First-principles data

HSE06 on r2SCAN geometries predicts that an O atom (bonded to 3 In and 1 Zn; to 2 In and 1 Zn without the defect; 3.79 Å from the defect) at interstitial H (charge -1; as a hydroxyl; nearest metals Zn at 2.4 Å, Ga at 2.4 Å, Ga at 2.8 Å, Ga at 3.4 Å and Ga at 3.6 Å) in amorphous InGaZnO4 cooled from the melt at 270 K/ps (remark: such values missed their lab check; a learned potential made the glass; metals trap two of the electrons, and in HSE06 such forms are almost never as stable as charge +1; includes a lasting rearrangement of the glass) has a C_Q (e²qQ/h) of ¹⁷O of -1.03 MHz.